HfSiO4 in I41/amd, F on O's site next to Ti on Hf's site, charge 0, spin 1/2, about Cs symmetry, nucleus: Ti with 7 O at 2.01 to 2.33 Å, part of the defect and with the most spin; r2SCAN on HSE06 geometries (remark: transition-metal guests' couplings missed their lab check; much of the isotropic part may be the PAW potential's error; the orbital term is left out, and may be large; in a test radical the isotropic part was over 25% off the all-electron value); isotropic HFCC of titanium-47: 24.8 MHz
tetragonal SrTiO3 in I4/mcm, No. 140, substitutional Rh on the Ti site, charge 0, spin 1/2, about C1 symmetry, nucleus: Ti with 6 O at 1.87 to 2.04 Å, 3.95 Å from the atom with the most spin; PBEsol on HSE06 geometries (remark: hardly checked against measurements for such a metal; some of the distortion may be the host's own); isotropic HFCC of titanium-47: 0.64 MHz; dipolar hyperfine constant T for ⁴⁷Ti (A∥ = a_iso + 2T): 0.00 MHz
rutile TiO2 in P4_2/mnm, No. 136, O monovacancy, charge 0, spin 1, about C1 symmetry, nucleus: Ti with 6 O at 1.98 to 2.05 Å, 7.52 Å from the atom with the most spin; HSE06 (remark: hardly checked against measurements for such a metal; much of the isotropic part may be the PAW potential's error; the orbital term is left out, and may be large); isotropic HFCC of titanium-47: 14.6 MHz